First-principles data

We ran r²SCAN on BaPd2Au (R-3m) and found that its Ba-5d N(E_F) per eV per Ba atom is 0.25, its Pd-4d N(E_F) per eV per Pd atom is 0.16 and its Au-5d N(E_F) per eV per Au atom is 0.064.